Simulation summary

| formula | symmetry | system | functional | result |
|---|---|---|---|---|
| monoclinic PbWO5 | Pm, #6 | in the HfWO5 lattice | DFT-r2SCAN | electron effective mass 0.50 electron masses |
| KBBF (KBe2BO3F2) | R32, #155 | biaxially strained by -2.25% in the (0001) plane, cell otherwise fixed | DFT-r2SCAN | electron effective mass 0.59 electron masses |
| B20 CoGe | P2_13, #198 | - | DFT (LDA) | shear modulus (Hill average) 94.50 GPa; Young's modulus (Hill average) 244.0 GPa; elastic constant C11 305.6 GPa; elastic constant C12 138.9 GPa; elastic constant C44 102.8 GPa; Poisson's ratio (Hill average) 0.291 |
| orthorhombic Fe9PtSn2 | Cmmm, #65 | - | DFT-PBE | density of states within about 0.4 eV of the Fermi level 0.880 states/eV per atom; spin polarisation near the Fermi level -35.85 %; largest spin moment on one atom 2.342 μB |
| tetragonal ordered In0.5Al0.5P | P-4m2, #115 | - | revTPSS | electron effective mass 0.32 electron masses |
| trigonal YLuO3 | P3m1, #156 | +2.4% biaxial strain parallel to (0001) | DFT-HSE06 | calculated band gap 5.70 eV |
| tetragonal NbOCl3 | P-42_1m, #113 | ε_[100] = +2.4%, uniaxial | rev-vdW-DF2 | energy relative to the unstrained cell 0.239 meV/atom; uniaxial stress, positive in tension 0.261 GPa |
| 1T-SnSSe | - | +1.6% biaxial strain parallel to (0001) | GW (G0W0 from PBE) | calculated smallest direct gap 1.343 eV |